Calculated properties

Experimentally, GaS (P63/mmc) has a formation enthalpy of -46.4 kcal/mol (298 K, combustion calorimetry). According to DFT (r2SCAN), cubic gallium(II) sulfide (GaS) in #216 (remark: doubtful: it includes the strain energy of another functional's geometry) has a formation energy per atom of -0.23 eV atom⁻¹.
According to DFT (PBE), B2 NiZn has a formation energy per atom of -0.24 eV atom⁻¹.